Fr2HfSe3 [Cmcm] by r2SCAN+rVV10 -> E_above_hull 0.0 meV per atom, mass per unit volume 6.31 g/cm³, formation energy with SOC -1.581 eV atom⁻¹
KCoScCl6 [C2] by r2SCAN+U+rVV10 -> volume 26.6 Å3/atom
SiPN3 [P2_1] by DFT-r2SCAN -> C44 76.7 GPa, C55 90.8 GPa, C66 154 GPa, C15 3.6 GPa, C25 -2.3 GPa, C35 -1.0 GPa
Ca2GaGe [P2_1/m] by DFT-r2SCAN -> modulus of elasticity in shear 36.1 GPa, E-modulus 86.3 GPa, Poisson's ratio σ 0.19, mass per unit volume 3.64 g/cm³, bulk modulus 46.9 GPa, elastic anisotropy (universal index) 0.19
Ti2AuO [Cmcm] by DFT-r2SCAN -> net spin moment 0.00 Bohr magnetons per atom
NaUO2Cl2 [Amm2] by r2SCAN+U -> volume 23.8 Å3/atom
SrPtO3 [Cmcm] by DFT-r2SCAN -> modulus of elasticity in shear 77.0 GPa, E-modulus 200 GPa, Poisson's ratio σ 0.30, mass per unit volume 8.82 g/cm³, bulk modulus 161 GPa, elastic anisotropy (universal index) 0.58
NiAg3Al6 [Pnnm] by DFT-r2SCAN -> mean Bader basin volume V_Bader of Ni 25.0 Å³, mean Bader basin volume V_Bader of Ag 21.8 Å³, mean Bader basin volume V_Bader of Al 11.7 Å³
Y5Zn2In [I4/mcm] by DFT-r2SCAN -> orbital-resolved DOS at EF for Y 4d (eV⁻¹ per Y atom) 1.01, orbital-resolved DOS at EF for Zn 3d (eV⁻¹ per Zn atom) 0.013, orbital-resolved DOS at EF for In 5s (eV⁻¹ per In atom) 0.033, orbital-resolved DOS at EF for In 5p (eV⁻¹ per In atom) 0.81
C15H12N4O [P-1] by DFT-HSE06 -> calculated band gap 3.21 eV
Ti5Si2Te [I4/mcm] by DFT-r2SCAN -> volume 16.3 Å3/atom
FrSnAs [P6_3mc] by DFT-HSE06 -> calculated Eg (direct) 0.58 eV, calculated energy gap including spin-orbit interaction 0.36 eV, calculated Eg^dir (with SOC) 0.44 eV
Hf3TiCu2 [P4mm] by DFT-r2SCAN -> average net Bader charge per Hf atom 0.59 e, average net Bader charge per Ti atom 0.92 e, average net Bader charge per Cu atom -1.22 e
Cr2SeSBr2 [Pmm2] by r2SCAN+rVV10 -> net spin moment 1.00 Bohr magnetons per atom
RbAuZrS3 [P2_1/m] by r2SCAN+rVV10 shifted to the HSE06 gap -> long-wavelength refractive index 3.52, ion-clamped dielectric constant 12.4, RI at 589 nm 2.76, birefringence Δn at long wavelengths 2.076, Δn at 589 nm 0.257, direct optical absorption onset E_onset at 1 μm⁻¹ 0.58 eV
ScWB4 [Immm] by DFT-r2SCAN -> principal component of the electric field gradient at the scandium site 1.81 ×10²¹ V/m², Sc-site field-gradient asymmetry parameter 0.38, Sc quadrupolar coupling magnitude 9.61 MHz, maximum scandium nuclear quadrupole resonance (NQR) frequency 2.03 MHz, principal component of the electric field gradient at the tungsten site -10.1 ×10²¹ V/m², W-site field-gradient asymmetry parameter 0.75
B1 ThC by DFT-r2SCAN -> modulus of elasticity in shear 78.1 GPa, E-modulus 198 GPa, Poisson's ratio σ 0.26, mass per unit volume 10.5 g/cm³, bulk modulus 139 GPa, elastic anisotropy (universal index) 0.06 [experiment: density = 10.7 g/cm³, bulk modulus = 125 GPa]
Y3Pd2Au [Cmmm] by DFT-r2SCAN -> real part of the dielectric constant at a wavelength of 633 nm -4.8, optical dielectric constant (imaginary part, 633 nm) 8.5
β-K2SO4-type Rb2CoCl4 by r2SCAN+U+rVV10 -> E_above_hull 1 meV per atom, mass per unit volume 3.01 g/cm³
Rb2NpPu2Se6 [C2/m] by r2SCAN+rVV10 -> net spin moment 1.18 Bohr magnetons per atom
Mg4AgAu [C2/m] by DFT-r2SCAN -> mean Bader basin volume V_Bader of Mg 7.7 Å³, mean Bader basin volume V_Bader of Ag 40.3 Å³, mean Bader basin volume V_Bader of Au 42.6 Å³
NiPtZn [C2/m] by DFT-r2SCAN -> magnetisation μ0M 0.19 T, spin polarisation at the Fermi level -44 %
Zr4Rh3Pt [Pm] by DFT-r2SCAN -> real part of the dielectric constant at a wavelength of 633 nm 6.1, optical dielectric constant (imaginary part, 633 nm) 21
Sr2Rh4Ge3Sb [P-4m2] by DFT-r2SCAN (remark: metallic, and in good metals electrons carry most of the heat) -> bulk-to-shear modulus ratio 2.71, speed of sound (longitudinal) 4.63 km s⁻¹, shear-wave speed cs 2.31 km s⁻¹, Debye-averaged speed of sound 2.59 km s⁻¹, TD 286 K, glass limit of κ_lat 0.71 W/(m·K)
LiTlF4 [I4_1/a] by DFT-r2SCAN -> average net Bader charge per Li atom 0.92 e, average net Bader charge per Tl atom 2.00 e, average net Bader charge per F atom -0.73 e
La8Sb3Te4S [R-3m] by r2SCAN+rVV10 -> imaginary part of the interband dielectric function at 0.5 eV 27, imaginary part of the interband dielectric function at 0.75 eV 7.5, imaginary part of the interband dielectric function at 1 eV 2.9, imaginary part of the interband dielectric function at 1.25 eV 1.7, imaginary part of the interband dielectric function at 1.5 eV 1.7, imaginary part of the interband dielectric function at 2 eV 4.3
BaAl2As2 [P2_1/c] by r2SCAN+rVV10 -> band gap pressure coefficient 26.4 meV/GPa, calculated band gap volume deformation potential -1.17 eV, calculated hydrostatic deformation potential of the lowest direct gap (dE/d ln V) -1.41 eV, bulk modulus 44.2 GPa
C22H20CuN4O6 [P-1] by r2SCAN+rVV10 -> calculated band gap 1.75 eV
Fe2P3S [Pm] by DFT-r2SCAN -> resistivity–mean free path product along the worst axis 89.1 ×10⁻¹⁶ Ω m², current spin polarisation P 9 %
HfTi2C [Cmmm] by DFT-r2SCAN -> width of the photon-energy range with hyperbolic dispersion 0.00 eV, average interband contribution to Im(ε) in the 800–2500 nm range 25
YPdZn4 [F-43m] by DFT-r2SCAN -> E_form -0.41 eV atom⁻¹
TiTaGeC [P63mc] by DFT-r2SCAN -> modulus of elasticity in shear 85.6 GPa, E-modulus 224 GPa, Poisson's ratio σ 0.31, mass per unit volume 9.53 g/cm³, bulk modulus 192 GPa, elastic anisotropy (universal index) 1.0